Computed values

[r²SCAN+D3(BJ)-ATM] ordered In0.625Ga0.375Se [Pm], neutral vacancy on the Se sublattice (V_Se) (site 8 of 8), 32-atom cell, μ_i = μ_i(pure element) (remark: doubtful: it includes the strain energy of another functional's geometry): energy of formation = 2.42 eV
[PBEsol] Bi1 Ca2 Cd1 Sb1 (100) surface [Cmc21], 9.3 Å thick film: VBM depth below vacuum = 3.98 eV
[PBEsol+DMFT] Rh1 Sb1 Zn1 (110) surface [F-43m], 4.3 Å thick film: largest local d moment surviving at long times in the paramagnet = 0.045 μB, largest equal-time local magnetic moment of any d shell = 1.077 μB, quasiparticle mass renormalisation = 1.061
[HSE06] Ca1 Cu2 Ga4 Y1 (110) surface [Amm2], 5.3 Å thick film (remark: doubtful): DOS near E_F (about ±0.2 eV) = 0.445 states/eV per atom
[HSE06] cubic BaFeO3 [Pm-3m], Sn substituting for Fe, 1 in 8: DOS near E_F (about ±0.4 eV) = 0.118 states/eV per atom, spin polarization near E_F = 59.23 %, total spin moment m_s of the cell = 28 μB, largest local magnetic moment (spin contribution) = 3.932 μB
[rVV10] MnCo3Ni4Al8 [I4/mmm]: calculated bandgap energy = 0.00 eV
[r2SCAN] Cu1 Ni3 S8 [R-3], Zn replacing Ni (Zn_Ni), 1/6 substitution (remark: doubtful): ΔE_sub = -1.81 eV
[PBEsol] Ba1 Ga1 Li1 P2 (001) surface [C2/m], 8.3 Å thick film: E_vac − E_CBM = 2.48 eV
[HSE06] Ga2 Rh1 Sc3 [P4/mmm], neutral Sc-on-Ga antisite (Sc_Ga), 24-atom simulation cell: DOS near E_F (about ±0.4 eV) = 0.554 states/eV per atom
[vdW-DF] RhAg2In [P4/mmm], neutral In-on-Rh antisite, 32-atom cell: DOS near E_F (about ±0.4 eV) = 0.376 states/eV per atom
[OFR2] Ga2 N1 Sc6 [Fm-3m], Hg replacing Ga (Hg_Ga), 1/8 substitution: DOS near E_F (about ±0.4 eV) = 0.857 states/eV per atom
[r2SCAN] C2 Ge1 V4 Zn1 (11-20) surface [P-6m2], 5.9 Å thick film: E_vac − E_F = 3.95 eV